Calculated properties

Task: estimate the HSE06 result for Nb-for-Se substitution in a freestanding 2H-phase MoSe<sub>2</sub> monolayer (remark: a charge is only barely stable; such values missed their lab check).
Answer: transition level above valence band (0/-1) 1.89 eV, transition level below conduction band (0/-1) 0.08 eV and transition level relative to the vacuum level (0/-1) -3.83 eV

Task: estimate the r2SCAN+rVV10 result for Y/W co-substituted HfO<sub>2</sub> (monoclinic, P21/c) with cation fractions of 12.5% and 6.25%, respectively (fully relaxed Hf<sub>26</sub>Y<sub>4</sub>W<sub>2</sub>O<sub>64</sub> supercell, one special quasi-random structure) (remark: not checked against measurements).
Answer: mean optical permittivity 4.67

Task: estimate the r²SCAN result for Mn segregant at the N-terminated Ir(111)/TiN(111) coincidence interface (most stable interstitial site, one solute atom per 1.02 nm², matched at 16:13 surface cells, rotated by 13.9°, TiN strained by 0.8% and 0.8%) (remark: not checked against measurements; an idealized interface, with no sites tried inside the TiN).
Answer: segregation energy from a substitutional site in bulk Ir (negative if bound) -0.90 eV

Task: estimate the rev-vdW-DF2 result for a 5-atom Rh cluster on the hydroxylated m-HfO<sub>2</sub> (-111) surface, with terminal and bridging OH coverages of 2.3 and 2.3 nm⁻² (lowest-energy structure found, unreacted with the surface) (remark: the same calculation in r2SCAN+rVV10 missed its lab check; may include a change of the surface itself).
Answer: binding energy per atom against isolated adatoms (positive if bound) 0.91 eV

Q: What does HSE06 give for Ni on C's site in C in Fd-3m (charge 0, spin 1, about C3v symmetry, nucleus: C with 4 C at 1.52 to 1.55 Å, 2.47 Å from the atom with the most spin, mean of 3 alike)?
A: The isotropic ¹³C hyperfine coupling a is -6.54 MHz, the axial ¹³C hyperfine coupling b (A∥ = a + 2b) is 0.61 MHz, the net spin on the atom (in its Voronoi cell) is -0.004 electrons, the net s spin on the atom (in its PAW sphere) is -0.002 electrons and the net p spin on the atom (in its PAW sphere) is -0.008 electrons.

Task: estimate the RPBE//rev-vdW-DF2 result for the reaction Ti(N(CH3)2)3(Cp)* → Ti(N(CH3)2)2(Cp)* + N(CH3)2* on Si-terminated C54-TiSi2(111) precovered with 3.3 N(CH3)2 per nm² (supercell area of 1.82 nm²) (remark: it binds differently on the clean surface).
Answer: energy of the transition state less that on the clean surface, both relative to the gas 1.83 eV

Q: What does r²SCAN give for an O atom (bonded to 1 Ga and 2 Zn; 3.53 Å from the defect) at interstitial H (charge -1; as H on metal; nearest metals Zn at 1.6 Å, Zn at 1.8 Å, Ga at 3.1 Å, Ga at 3.2 Å and Zn at 3.3 Å) in non-crystalline Ga-Zn oxide of metal composition Ga:Zn = 1:1 (remark: not checked against measurements; a learned potential made the glass; usually not the lowest form at this charge; without the cell's charged background, about 0.2 eV higher per unit of positive charge; with the core hole its sign may differ)?
A: The initial-state O 1s binding-energy shift (relative to its element's mean in the defect-free film) is -0.81 eV and the initial-state O 1s binding-energy shift (relative to the same atom without the defect) is 0.14 eV.

Task: estimate the HSE06 result for a pair made of nitrogen incorporated on the oxygen sublattice and silver incorporated on the zinc sublattice in wurtzite zinc oxide (charge +3, spin 1/2, about Cs symmetry, nucleus: O with 4 Zn at 1.98 to 2.01 Å, 4.82 Å from the atom with the most spin).
Answer: net p spin on the atom (in its PAW sphere) -0.013 electrons

Q: What does RPBE//r2SCAN+rVV10 give for the etch step (*O)3Si(NH2) + HCl(g) → (*O)2SiCl(NH2) + *OH (HCl breaking the Si-O back bond) on α-cristobalite SiO<sub>2</sub> cut along the (101) plane and hydroxylated to 4.9 Q³ Si–OH groups per nm² (cell area 1.63 nm²) (remark: r2SCAN+rVV10 missed its lab check on barriers; a higher saddle may lie on the way; a proton is already shared or passed in the adsorbed state)?
A: The activation barrier (from the adsorbed state) is 2.08 eV and the overall barrier (largest rise from any state to a later one) is 2.16 eV.

Task: estimate the r2SCAN+rVV10 result for a (101) superlattice of rutile TiO2 and SiO2 (3 and 1 cation planes in turn, stress-free, space group P21/c) (remark: not checked against measurements).
Answer: share of O in the valence band edge 0.98 and share of Ti in the conduction band edge 0.96

Task: estimate the r²SCAN result for Ru solute in rhodium aluminide in Pm-3m (rich limits from the elemental reference phases or the onset of spontaneous vacancy formation, neglecting secondary compound phases) (remark: this method missed its lab check; this route is in doubt).
Answer: equilibrium activation energy of diffusion by Al vacancies, from its most stable site (Rh-rich) 3.49 eV and equilibrium activation energy of diffusion by Al vacancies, from its most stable site (Al-rich) 8.84 eV

Q: What does HSE06 give for Nb on Y's site in YAG (Y3Al5O12) in Ia-3d?
A: The distance from the Nb atom to its nearest neighbour, O (charge -1) is 2.33 Å and the displacement of the Nb atom from the lattice site (charge -1) is 0.00 Å.

Task: estimate the ωB97M-V//ωB97X-D3(BJ) result for the gas-phase reaction HfCl4 + Si(OH)(OSiH3)3 → Hf(OH)Cl3 + SiCl(OSiH3)3 (second reactant: a molecular model of a lone silanol; surface modeled: silica) (remark: not checked against measurements).
Answer: Gibbs energy of reaction at 100 °C and 1 bar 17.5 kJ/mol, Gibbs energy of reaction at 200 °C and 1 bar 16.3 kJ/mol, Gibbs energy of reaction at 300 °C and 1 bar 15.0 kJ/mol and Gibbs energy of reaction at 400 °C and 1 bar 13.6 kJ/mol

Task: estimate the rev-vdW-DF2 result for the band of the skeletal bend at CH bonded to two C and Ru (mixed with the skeletal bend at Ru bonded to five C and two Si; bend of CH bonded to two C and Ru; the higher in wavenumber of 2 such; one mode per cell) at the reacting site after the step Si-H* + Ru(EtCp)(dmpd) → Si-Ru(EtCp)* + Hdmpd (dmpd = 2,4-dimethylpentadienyl) on Si(100)-(2×1), with one H on each dimer atom (1.2 nm² cell) (remark: not checked against measurements; the product may have lower forms).
Answer: infrared intensity (per cell, field normal to the surface) 0.0 km/mol

Task: estimate the rev-vdW-DF2 result for 1-dimethylamino-2-propoxide (dmap*) + CH<sub>3</sub>CH<sub>2</sub>OH* → 1-dimethylamino-2-propanol (Hdmap*) + CH<sub>3</sub>CH<sub>2</sub>O* on Cu(111) (Hdmap: 1-dimethylamino-2-propanol, dmap: 1-dimethylamino-2-propoxide) (remark: not checked against measurements).
Answer: reaction energy (each species adsorbed separately) 0.20 eV

Q: What does rev-vdW-DF2 give for an ordered monolayer of the alkene C14H12 (Ge-H* + R-CH=CH2 → Ge-CH2CH2R*, R = biphenyl-4-yl) on H-terminated Ge(100)-(2×1) (one H per dimer atom) (grafting density 3.13 molecules/nm², 2 per simulation cell) (remark: this kind of calculation missed its lab check)?
A: The monolayer thickness (from the uncoated surface's top atom to the molecules', not counting H) is 8.8 Å.